Compound; Symmetry; System; Theory; Change of the net moment by a vacancy [μB]
cubic ZnCd3Se4; #215; neutral selenium-site vacancy (V_Se); HSE06 hybrid DFT; 0.00